First-principles data

Within AM05, a (1 1 0)-oriented tetragonal LaZrPd<sub>2</sub> surface [P4/mmm] (9.5 Å film) is found to have a calculated electronic band gap of 0.00 eV.
Within MACE-MPA-0 (machine-learned potential), tetragonal LaPd<sub>4</sub>Sn<sub>2</sub> [P4<sub>2</sub>/mnm] is found to have a C<sub>44</sub> of 37.01 GPa, a Voigt-Reuss-Hill Poisson ratio ν<sub>VRH</sub> of 0.379, a longitudinal sound velocity v<sub>l</sub> (polycrystalline) of 3.766 km s⁻¹, a polycrystalline shear wave velocity of 1.664 km s⁻¹ and a Debye characteristic temperature from elastic data of 204.5 K.
Within DFT-LDA, a neutral vacancy on the Cu sublattice (next to 3 Al and 9 Cu) in monoclinic NiCu<sub>2</sub>Al [Cm] (36-atom cell) is found to have a DOS within ~0.4 eV of E<sub>F</sub> of 0.529 states/eV per atom.
Within MS1, S substituting for P (site 1 of 2) in Sc4P3Te [P63/mmc] (1 in 18) is found to have a DOS within ~0.4 eV of E<sub>F</sub> of 0.290 states/eV per atom.
A neutral Cr-on-La antisite in LaCrF6 [Fm-3m] (32-atom cell) was studied in GGA-PBEsol, where its M<sub>tot</sub> per cell equals 15 μ_B and its maximum site-projected spin moment equals 2.641 μ_B.
Within HSE, a (1 1 0)-oriented tetragonal NbRuCu surface [I4mm] (4.6 Å film) is found to have a DOS within ~0.2 eV of E<sub>F</sub> of 0.605 states/eV per atom.
Ni replacing Cu in hexagonal AuCuGa<sub>2</sub>O<sub>4</sub> [P-6m2] (1 in 4) was studied in HSE12s, where its calculated max. energy gap near E<sub>F</sub> equals 1.652 eV, its calculated occupied-unoccupied gap equals 1.652 eV, its M<sub>tot</sub> per cell equals 1 μ_B and its maximum site-projected spin moment equals 0.849 μ_B.
Within PET-MAD-S 1.6 (machine-learned potential), orthorhombic Pd<sub>5</sub>Au<sub>3</sub> [Cmmm] is found to have a Voigt–Reuss–Hill shear modulus of 36.79 GPa, a Hill-averaged Young's modulus of 102.0 GPa, a Γ-point frequency of the computational cell's topmost phonon branch of 188.4 cm^-1, a Voigt-Reuss-Hill Poisson ratio ν<sub>VRH</sub> of 0.387, a longitudinal sound velocity v<sub>l</sub> (polycrystalline) of 3.698 km s⁻¹ and a polycrystalline shear wave velocity of 1.588 km s⁻¹.
a (1 1 0)-oriented tetragonal Nb<sub>2</sub>CrRu surface [P4/mmm] (4.4 Å film) was studied in WC, where its net spin moment equals 0.37 Bohr magnetons per atom.
A neutral vacancy on the Mo sublattice in a sheet of WMoS<sub>4</sub> (24-atom cell) was studied in rSCAN, where its calculated max. energy gap near E<sub>F</sub> equals 0.720 eV and its calculated occupied-unoccupied gap equals 0.232 eV.
TiMo3W2PtAl [Pm] was studied in r²SCAN, where its K<sub>0</sub> equals 248 GPa.
Within HSE, Pt substituting for Cu in delafossite LaCuO2 [R-3m] (1 in 8) is found to have a M<sub>tot</sub> per cell of 1 μ_B and a maximum site-projected spin moment of 0.684 μ_B.
The (110) surface of ScCrO4 [I41/amd] (9.5 Å film) was studied in r²SCAN, where its net spin moment equals 0.17 Bohr magnetons per atom.
Within GGA-PBEsol, orthorhombic Ba<sub>3</sub>Ga<sub>2</sub>Ge<sub>2</sub> [Immm] is found to have a K<sub>0</sub> of 36 GPa.
A sheet of BiSbSe3 [Pmn21] (1 layer) was studied in r2SCAN+D4 (remark: doubtful), where its EA equals 4.30 eV.
Within r²SCAN, a (1 1 0)-oriented cubic MgPtAs surface [F-43m] (8.6 Å film) is found to have a work function φ of 4.19 eV.